bare monoclinic ZrO2(-111), surface Zr atom (bonded to 6 O and H; 1.4 Å below the adsorbate-free surface's top heavy atom) beside intact adsorbed SiH2(NHtBu)2, coverage 0.75 per nm²; PBEsol ΔSCF on r2SCAN+rVV10 geometries (remark: its lab check passed, but had no case like this; its calibration, in a metal, may not carry over; less sure for a transition metal in a compound); Zr 3d5/2 binding energy (referenced to the vacuum level of the adsorbate-free surface, calibrated to one measured line) 186.39 eV